DFT results

* AuNiSn6 (C2/m, monoclinic), (100)-oriented surface, 9.4 Å film: optPBE-vdW DOS near EF (about ±0.2 eV) 0.406 states/eV per atom
* Pb5SSe4 (P-1, triclinic): DFT-r2SCAN V/N 28.9 Å^3/atom
* Co2InNb2 (P4/mbm, tetragonal): HISS DOS near EF (about ±0.2 eV) 0.458 states/eV per atom
* RhZnSb (F-43m), (110) surface, 17.1 Å film: r2SCAN+D3(BJ) WF 4.63 eV
* HgSSe3Zn3 (Cm, monoclinic), (010)-oriented surface, 8.0 Å film: DFT-HSE06 electron affinity (EA) 3.89 eV
* CaIn2O6Sn (R3, rhombohedral): DFT-HSE06 calculated largest energy gap near the Fermi level 3.321 eV, calculated E_gap (HOMO-LUMO) 3.321 eV
* Cd5PbSe6 (R3, rhombohedral): DFT-r2SCAN unit cell dimension a 7.722 angstrom, unit-cell edge length c 21.16 angstrom
* Nb2O11W2 (R-3m, rhombohedral), freestanding sheet, 2 layers: r2SCAN+D3(BJ) electron affinity (EA) 6.52 eV
* AuSbS2 (P-1), (001) surface, 11.9 Å film: HSE12 calculated min. direct gap 2.447 eV
* IrSn (P-3m1, trigonal), Zn on the Sn site, 1 in 18: MACE-MPA-0 (machine-learned potential) substitutional energy 1.08 eV
* CGe2La2NZn4 (C2/m, monoclinic): PET-OMAD-S (machine-learned potential) arithmetic mean of the Voigt and Reuss shear moduli 38.98 GPa, VRH-averaged elastic modulus E 102.6 GPa, highest Gamma-point phonon wavenumber of the calculated cell 690.4 cm^-1, enthalpy of mixing ΔH_mix from the Cmcm end members LaZn2GeN and LaZn2GeC -14.45 meV/atom, VRH Poisson's ratio 0.316, longitudinal wave speed cL in a polycrystal 4.549 km s⁻¹
* Ti5NbCo6 (C2/m), Cu substituting for Co (next to 5 Co, 2 Nb and 6 Ti), 1 in 12: BEEF-vdW (remark: doubtful: it includes the strain energy of another functional's geometry) substitutional energy 0.68 eV
* Mn3PdTi4 (P4/mmm, tetragonal): DFT-PBEsol V/N 13.3 Å^3/atom
* Fe9Mo2Sc (R-3m, rhombohedral), neutral Mo vacancy, 36-atom cell, from the pure elements: DFT-PBEsol energy of formation 3.33 eV
* In5La6Zn (Cmmm, orthorhombic), (010)-oriented surface, 16.4 Å film: DFT-r2SCAN calculated energy gap 0.00 eV
* Cu6GaMn (Amm2, orthorhombic), Co on the Cu site (site 2 of 4), 1 in 24: DFT-PBEsol substitutional energy 0.10 eV
* Fe2MnNi3 (Amm2, orthorhombic): DFT-PBEsol V/N 10.9 Å^3/atom
* Sc3Si5 (P31m, trigonal), neutral native Sc interstitial, 24-atom cell, Sc-rich: DFT (LDA) (remark: doubtful: it includes the strain energy of another functional's geometry) energy of formation 0.97 eV
* Ga2SiTe (I-42d): PET-OMat-S+D3(BJ) (machine-learned potential) E_f -0.11 eV per atom
* Ce2Si7 (Cmmm, orthorhombic), Ga on the Si site (4-fold site), 1 in 28: DFT-PBEsol substitutional energy 0.18 eV
* AsIn3P2 (Pmn21, orthorhombic), (100)-oriented surface, 10.5 Å film: DFT (LDA) electron affinity (EA) 4.31 eV
* GeSi3Ti4 (P2/m, monoclinic), neutral Ti antisite on the Si site (site 3 of 3), 32-atom cell: rMS-RPBEl DOS near EF (about ±0.4 eV) 0.618 states/eV per atom
* Ag2Mo3O16Te3 (C2, monoclinic): DD-r2SCANH calculated largest energy gap near the Fermi level 3.834 eV, calculated E_gap (HOMO-LUMO) 3.834 eV; vs lab value: band gap = 2.85 eV
* InGa4NAs4 (Cm): DFT-PBEsol E_f -0.19 eV per atom
* CdHgSe4Zn2 (Pm, monoclinic), neutral Se vacancy (next to 2 Cd, 1 Hg and 1 Zn), 32-atom cell: OFR2 calculated largest energy gap near the Fermi level 1.166 eV, calculated E_gap (HOMO-LUMO) 1.166 eV
* Al3Ga7 (C2/m, monoclinic): PET-OMAD-S (machine-learned potential) (remark: doubtful: it relaxed to a cell whose proportions differ from the given one's by over 8%) lowest zone-centre optic mode frequency (negative when imaginary) 49.18 cm^-1
* HfS3SeSn (P3m1, trigonal), Sb on the S site (site 4 of 6), 1 in 18: DFT-r2SCAN (remark: doubtful: the moment doesn't fit the electron count, so bands are partly filled on this k-mesh) total spin moment per cell 0.750 μ_B, highest spin moment of any atom 0.215 μ_B
* Co7Ge6Ti4 (Im-3m, cubic), neutral Co vacancy (4-fold site), 34-atom cell: DFT-HSE06 (remark: doubtful: the average over energy may be far from the value at the Fermi level itself, and can even change the other way) DOS near EF (about ±0.4 eV) 0.385 states/eV per atom
* Pt5Se8Te2 (P-3m1, trigonal), neutral Se antisite on the Pt site (site 1 of 3), 45-atom cell: vdW-DF3-opt2 DOS near EF (about ±0.4 eV) 0.307 states/eV per atom
* Hf3S6Se2Zr (P3m1, trigonal), neutral S vacancy (site 3 of 6), 48-atom cell: TASK (remark: doubtful) total spin moment per cell 1.998 μ_B
* KO8V3 (P21/m, monoclinic), Ba on the K site, 1 in 4: r2SCAN+D3(BJ) total spin moment per cell 1 μ_B, highest spin moment of any atom 0.533 μ_B
* InSTi2 (R-3m, rhombohedral), Hf on the Ti site, 1 in 14: DFT-r2SCAN unit cell dimension a 3.413 angstrom, unit-cell edge length c 21.37 angstrom, average distance from the dopant site to its 3 nearest neighbors 2.479 angstrom, change in average atomic volume 1.015 %